Simulation summary

r2SCAN-D4//ωB97X-D3(BJ) gives the gas-phase dissociative ionization e⁻ + HfCpH2 → HfCpH + H⁺ + 2 e⁻ (remark: not checked against measurements; a ground state's spin is unsure; a structure keeps a stray imaginary mode) a thermochemical threshold energy at 0 K of 16.75 eV. ωB97M-V//ωB97X-D3(BJ) predicts that the gas-phase dissociative ionization e⁻ + BH3(NHMe2) → BH2(NHMe2)⁺ + H + 2 e⁻ (remark: not checked against measurements) has a thermochemical threshold energy at 0 K of 9.55 eV.